crystal, case, functional, remark, reaction threshold energy from thermochemistry at 0 K [eV]
gas-phase ion-pair formation e⁻ + SiMe(vinyl) → SiMe⁺ + C2H3⁻ + e⁻, -, ωB97M-V//ωB97X-D3(BJ), not checked against measurements, 9.79
"dissociative attachment of a free electron to BiI3 (gas phase, products BiI2⁻ and I)", -, r2SCAN-D4//ωB97X-D3(BJ), not checked against measurements, -0.69
reaction SiHI(g) + e⁻ → SiI⁺(g) + H(g) + 2e⁻, -, r2SCAN-D4//ωB97X-D3(BJ), not checked against measurements, 10.26
reaction RuO2Br(g) + e⁻ → RuO2⁺(g) + Br(g) + 2e⁻, -, CCSD(T)//ωB97X-D3(BJ), not checked against measurements; some of this molecule's thresholds have a large triples correction, 12.65
the gas-phase dissociative ionization e⁻ + WOCl → WO⁺ + Cl + 2 e⁻, -, B2GP-PLYP-D3(BJ)//ωB97X-D3(BJ), not checked against measurements, 12.35
gas-phase electron-impact dissociative ionization e + GaCl2(AsH3) → GaCl2⁺ + AsH3 + 2e, -, B2GP-PLYP-D3(BJ)//ωB97X-D3(BJ), not checked against measurements, 8.52
gas-phase dissociative ionization e⁻ + GaMe2(OEt) → GaMe2 + OEt⁺ (rearranged) + 2 e⁻, -, r2SCAN-D4//ωB97X-D3(BJ), not checked against measurements, 10.27
gas-phase dissociative electron attachment e⁻ + GeMe3(OH) → GeMe3⁻ + OH, -, PBE0-D3(BJ)//ωB97X-D3(BJ), not checked against measurements, 3.30
gas-phase ion-pair formation e⁻ + InBr3(PMe3) → InBr3⁻ + PMe3⁺ + e⁻, -, PBE0-D3(BJ)//ωB97X-D3(BJ), not checked against measurements, 6.66
"dissociative attachment of a free electron to MoO2 (gas phase, products MoO⁻ and O)", -, ωB97M-V//ωB97X-D3(BJ), not checked against measurements; a ground state's spin is unsure, 5.07
Cl⁻ + BH⁺ ion-pair channel of gas-phase BHCl under electron impact, -, ωB97M-V//ωB97X-D3(BJ), not checked against measurements, 10.55
the gas-phase dissociative electron attachment e⁻ + HfCl(OH)2 → HfCl(OH) + OH⁻, -, r2SCAN-D4//ωB97X-D3(BJ), not checked against measurements; the spin-orbit correction may lower a closed shell slightly too much, 4.13
gas-phase ion-pair formation e⁻ + Sb(OEt) → Sb⁻ + OEt⁺ (rearranged) + e⁻, -, r2SCAN-D4//ωB97X-D3(BJ), not checked against measurements, 7.74
gas-phase dissociative electron attachment e⁻ + Ta(NtBu)(NEt2)3 → Ta(NtBu)(NEt2)2⁻ + NEt2, -, PBE0-D3(BJ)//ωB97X-D3(BJ), not checked against measurements, 3.48
gas-phase DEA channel Cd(OH)2 + e⁻ → Cd(OH) + OH⁻, -, B2GP-PLYP-D3(BJ)//ωB97X-D3(BJ), not checked against measurements, 1.72
the gas-phase dissociative electron attachment e⁻ + InMe2(GeH3) → InMe(GeH3)⁻ + CH3, -, PBE0-D3(BJ)//ωB97X-D3(BJ), not checked against measurements, 0.86
gas-phase dissociative electron attachment e⁻ + ZrCl3(NHMe) → ZrCl3⁻ + NHMe, -, ωB97M-V//ωB97X-D3(BJ), not checked against measurements; a ground state's spin is unsure, 2.59
gas-phase dissociative ionization e⁻ + SiF3(StBu) → SiF3⁺ + StBu + 2 e⁻, -, ωB97M-V//ωB97X-D3(BJ), not checked against measurements, 13.15
gas-phase dissociative ionization e⁻ + GaMe2(NHtBu) → GaMe2⁺ + NHtBu + 2 e⁻, -, r2SCAN-D4//ωB97X-D3(BJ), not checked against measurements, 9.48
gas-phase dissociative electron attachment e⁻ + Mo(iPrCp)2H2 → Mo(iPrCp)2H + H⁻, -, B2GP-PLYP-D3(BJ)//ωB97X-D3(BJ), not checked against measurements, 2.39
gas-phase DEA channel AlCl2(OSiH3) + e⁻ → AlCl2 + SiH3O⁻, -, PBE0-D3(BJ)//ωB97X-D3(BJ), not checked against measurements, 2.36
gas-phase dissociative ionization e⁻ + Si(OH)3(OEt) → Si(OH)3 + OEt⁺ (rearranged) + 2 e⁻, -, B2GP-PLYP-D3(BJ)//ωB97X-D3(BJ), not checked against measurements, 11.57
Br⁻ + ReBr⁺ ion-pair channel of gas-phase ReBr2 under electron impact, -, ωB97M-V//ωB97X-D3(BJ), not checked against measurements, 8.42
gas-phase dissociative ionization e⁻ + FeCpH(CO) → FeH(CO)⁺ + Cp + 2 e⁻, -, PBE0-D3(BJ)//ωB97X-D3(BJ), not checked against measurements, 10.86
F⁻ formation from gas-phase CF by electron attachment with loss of atomic C, -, r2SCAN-D4//ωB97X-D3(BJ), not checked against measurements, 2.46
the gas-phase dissociative electron attachment e⁻ + YCp → Y + Cp⁻, -, r2SCAN-D4//ωB97X-D3(BJ), not checked against measurements; a ground state's spin is unsure; an atom's spin-orbit lowering may be too small, 2.00
gas-phase DEA channel RhCl2(OH) + e⁻ → RhCl2⁻ + OH, -, PBE0-D3(BJ)//ωB97X-D3(BJ), not checked against measurements; a ground state's spin is unsure, -1.07
gas-phase dissociative ionization e⁻ + Ni(MeCp)(allyl) → Ni(allyl) + MeCp⁺ + 2 e⁻, -, B2GP-PLYP-D3(BJ)//ωB97X-D3(BJ), not checked against measurements; a ground state's spin is unsure, 12.19
gas-phase dissociative ionization e⁻ + AuMe(NH3) → Au(NH3)⁺ + CH3 + 2 e⁻, -, ωB97M-V//ωB97X-D3(BJ), not checked against measurements, 9.92
gas-phase dissociative ionization e⁻ + SnMe3(NCO) → SnMe3⁺ + NCO + 2 e⁻, -, PBE0-D3(BJ)//ωB97X-D3(BJ), not checked against measurements, 10.43
gas-phase dissociative ionization e⁻ + Ir(hfac)(CO)2 → Ir(CO)2⁺ + hfac + 2 e⁻, hfac: hexafluoroacetylacetonato, PBE0-D3(BJ)//ωB97X-D3(BJ), not checked against measurements; a ground state's spin is unsure, 13.15
gas-phase dissociative electron attachment e⁻ + Pd(acac)2 → Pd(acac) + acac⁻, acac: acetylacetonato, B2GP-PLYP-D3(BJ)//ωB97X-D3(BJ), not checked against measurements, 0.79